{"formula": "monoclinic KNaLi2Be4SbP3", "sg": "Cm, No. 8", "xc": "HSE06", "calculated band-gap energy [eV]": 1.2}
{"formula": "trigonal RbCdTlCl6", "sg": "P312, No. 149", "case": "same cell size and shape as CsCdTlCl6", "xc": "PBEsol", "minimum optical phonon frequency ω_min at the Γ point (imaginary modes negative) [cm^-1]": 41.13}
{"formula": "rhombohedral Ta2W4Ti", "sg": "R-3m, No. 166", "xc": "optB88-vdW", "DOS near E_F (about ±0.2 eV) [states/eV per atom]": 0.999}
{"formula": "Ti4TaNbMo6", "sg": "Cm", "xc": "HSE06", "volume per atom [Å³ per atom]": 16}
{"formula": "monoclinic In3Ga3Sb2P4", "sg": "Cm, No. 8", "case": "under biaxial strain of +1.6% in the (001) plane", "xc": "r2SCAN", "lattice constant a [Å]": 15.84, "unit cell dimension b [Å]": 4.218, "cell length c [Å]": 9.721, "theoretical density [g/cm³]": 4.895, "avg. NN distance r_NN [Å]": 2.486, "shortest bond length from Sb to its first coordination sphere [Å]": 2.619}
{"formula": "monoclinic K2Pb2S3", "sg": "C2/m, No. 12", "xc": "LDA", "volume per atom [Å³ per atom]": 31}
{"formula": "LaNbO4", "sg": "I41/a", "xc": "r2SCAN", "minimum optical phonon frequency ω_min at the Γ point (imaginary modes negative) [cm^-1]": 88.15}
{"formula": "cubic ordered Zr0.5Ti0.5Zn2", "sg": "F-43m, No. 216", "case": "under biaxial strain of +2.25% in the (001) plane, other dimensions fixed", "xc": "PBEsol", "DOS near E_F (about ±0.2 eV) [states/eV per atom]": 0.715, "spin polarization near E_F [%]": -23.82, "highest spin magnetic moment among all atomic sites [Bohr magnetons]": 1.158, "strain energy [meV atom⁻¹]": 12.69, "direction-averaged in-plane stress σ_ip (positive for tension) [GPa]": 5.589}
{"formula": "hexagonal WZrC2", "sg": "P-6, No. 174", "xc": "r²SCAN+SOC", "formation enthalpy [eV/atom]": -0.1}
{"formula": "wurtzite InN", "sg": "P63mc, No. 186", "case": "under biaxial strain of -4.5% in the (10-10) plane, other dimensions fixed", "xc": "PBE0", "calculated band-gap energy [eV]": 1.6, "expt.": "unstrained InN (P63mc): band gap = 0.7 eV (approximate)"}
{"formula": "Mg4Zn2S4TeSe", "sg": "Cm", "case": "+3% shear strain between [001] and [010]", "xc": "PET-OMat-S (machine-learned potential)", "minimum optical phonon frequency ω_min at the Γ point (imaginary modes negative) [cm^-1]": 59.97}
{"formula": "monoclinic Ba2ZnO2Cl2", "sg": "C2/m, No. 12", "xc": "r²SCAN+D3(BJ)-ATM", "volume per atom [Å³ per atom]": 23}